DFT-PBEsol predicts that a (001) slab of In4SbS8 in Cm has a specific surface energy of 0.1 J/m².